Task: estimate the r2SCAN+SOC + Boltzmann transport with a constant relaxation time result for Ti2InN (P63/mmc) (r2SCAN structure) (remark: the same calculation in r2SCAN missed its lab check on Hall coefficients for a constant mean free path).
Answer: ordinary Hall coefficient for B ∥ a and ω_cτ ≪ 1 at 295 K (R_H < 0 for electrons) -9.01 ×10⁻¹⁰ m³/C, low-field ordinary Hall coefficient R_H at 295 K for B ∥ c -6.37 ×10⁻¹⁰ m³/C and 295 K ordinary Hall coeff. (low field, avg. over directions, − for electrons, + for holes) -8.13 ×10⁻¹⁰ m³/C